HSE06 run on Ba₂IrZnN (P4/mmm, #123), uniaxial strain ε = -1% along [110] finished: density of states within about 0.2 eV of the Fermi energy = 0.421 states/eV per atom, E_strain = 0.218 meV/atom, uniaxial normal stress (compression negative) = -0.375 GPa
HSE06 run on BaAgSnSb (Cmcm, #63) finished: density of states within about 0.2 eV of the Fermi energy = 0.281 states/eV per atom
HSE06 run on LaY₂HfO (P4/mmm, #123) finished: density of states within about 0.2 eV of the Fermi energy = 0.943 states/eV per atom
optB88-vdW run on Ca₂PtPd (P4/mmm, #123) (remark: doubtful: it relaxed to a cell whose proportions differ from the given one's by over 8%) finished: density of states within about 0.2 eV of the Fermi energy = 0.257 states/eV per atom, Fermi velocity averaged over the Fermi surface = 5.597 10⁵ m/s
PBEsol run on ZrVNiSi₃ (Amm2, #38) finished: density of states within about 0.2 eV of the Fermi energy = 0.757 states/eV per atom, Hill-averaged shear modulus G_H = 67.92 GPa, Young's modulus (Voigt–Reuss–Hill average) = 177.4 GPa, Poisson's ratio ν_H in the Hill approximation = 0.306, longitudinal acoustic velocity (polycrystalline average) = 6.617 km/s, v_t (polycrystal) = 3.501 km/s
LDA run on Ir2Pt (Immm) finished: density of states within about 0.2 eV of the Fermi energy = 1.178 states/eV per atom, Fermi velocity averaged over the Fermi surface = 4.716 10⁵ m/s
LDA run on Ca₂Pd₃Sn₂ (R3m, #160) finished: density of states within about 0.2 eV of the Fermi energy = 0.554 states/eV per atom
WC run on Ti₃TaCN₃ (P4/mmm, #123) finished: density of states within about 0.2 eV of the Fermi energy = 0.385 states/eV per atom
HSE06 run on NbPd₆Sn (P4/mmm, #123) finished: density of states within about 0.2 eV of the Fermi energy = 0.428 states/eV per atom
vdW-DF3-opt1 run on CoPb₂ (I4/mcm, #140) finished: density of states within about 0.2 eV of the Fermi energy = 0.810 states/eV per atom
LAK run on Sc₃GaAl₃Ge₂ (P-62m, #189) finished: density of states within about 0.2 eV of the Fermi energy = 0.380 states/eV per atom
r2SCAN run on Sc2RhNi (P4/mmm), on the lattice of Sc2RhPd finished: density of states within about 0.2 eV of the Fermi energy = 0.498 states/eV per atom, Fermi velocity averaged over the Fermi surface = 5.270 10⁵ m/s
r2SCAN-L run on Ti3HfIn2 (P4/mmm) finished: density of states within about 0.2 eV of the Fermi energy = 0.933 states/eV per atom
PBEsol run on Ta₂GaC (R3m, #160) finished: density of states within about 0.2 eV of the Fermi energy = 0.344 states/eV per atom, Fermi velocity averaged over the Fermi surface = 5.521 10⁵ m/s
SCAN run on TaW₄Ru (Cmm2, #35) finished: density of states within about 0.2 eV of the Fermi energy = 0.793 states/eV per atom
PBEsol run on In₄NAs₂Sb (R3m, #160) finished: density of states within about 0.2 eV of the Fermi energy = 0.118 states/eV per atom